Computed values

| formula | space group | system | theory | remark | result |
|---|---|---|---|---|---|
| wurtzite GaN | - | (Zn_Ga + V_Ga) complex, charge -1, spin 3/2, about C1 symmetry, nucleus: Zn with 4 N at 1.97 to 2.04 Å, part of the defect, 1.97 Å from the atom with the most spin | DD-PBE0 on HSE06 geometries | - | quadrupole coupling eQVzz/h of ⁶⁷Zn 10.0 MHz; net spin on the atom (in its Voronoi cell) 0.011 electrons |
| wurtzite ZnO | P63mc, #186 | (Ag_Zn + Mg_Zn) complex, charge +1, spin 1, about C1 symmetry, nucleus: Zn with 4 O at 1.95 to 2.03 Å, 3.31 Å from the atom with the most spin | r2SCAN on HSE06 geometries | - | quadrupole coupling eQVzz/h of ⁶⁷Zn 11.3 MHz; net spin on the atom (in its Voronoi cell) 0.006 electrons |
| wurtzite AlN | P63mc | C on N's site next to Zn on Al's site, charge -1, spin 1/2, about C3v symmetry, nucleus: Zn with 3 N at 2.00 Å and 1 C at 2.12 Å, part of the defect, 2.12 Å from the atom with the most spin | PBEsol on HSE06 geometries | - | quadrupole coupling eQVzz/h of ⁶⁷Zn 29.9 MHz; net spin on the atom (in its Voronoi cell) 0.114 electrons |
| rutile SnO2 | - | (Al_Sn + Zn_Sn) complex, charge -2, spin 1/2, about Cs symmetry, nucleus: Zn with 5 O at 2.04 to 2.10 Å, part of the defect, 2.35 Å from the atom with the most spin | DD-PBE0 on HSE06 geometries | - | quadrupole coupling eQVzz/h of ⁶⁷Zn 12.3 MHz; net spin on the atom (in its Voronoi cell) -0.003 electrons |
| alpha-Al2O3 | R-3c, #167 | (Mg_Al + Zn_Al) complex, charge 0, spin 1, about C1 symmetry, nucleus: Zn with 6 O at 1.92 to 2.24 Å, part of the defect, 2.24 Å from the atom with the most spin | r2SCAN on HSE06 geometries | the sign means little, as η is near 1 | quadrupole coupling eQVzz/h of ⁶⁷Zn -12.1 MHz |
| β-Ga2O3 | - | (Sn_Ga + Zn_Ga) complex, charge +1, spin 1/2, on the Ga site with 4 O at a mean 1.84 Å and the Ga site with 6 O at a mean 2.00 Å, about Cs symmetry, nucleus: Zn with 4 O at 1.87 to 2.02 Å, part of the defect, 2.02 Å from the atom with the most spin | PBEsol on HSE06 geometries | - | quadrupole coupling eQVzz/h of ⁶⁷Zn 25.4 MHz; net spin on the atom (in its Voronoi cell) 0.041 electrons |
| InGaZnO4 | P2/m | W on In's site next to Zn on Ga's site, Ga and Zn ordered in rows, charge +1, spin 1/2, on the In site with 6 O at a mean 2.19 Å, about C1 symmetry, nucleus: Zn with 4 O at 1.96 to 2.04 Å, 3.61 Å from the atom with the most spin | HSE06 | - | quadrupole coupling eQVzz/h of ⁶⁷Zn 8.85 MHz; field-gradient asymmetry η 0.31; net spin on the atom (in its Voronoi cell) 0.002 electrons; net s spin on the atom (in its PAW sphere) 0.001 electrons; net p spin on the atom (in its PAW sphere) 0.001 electrons |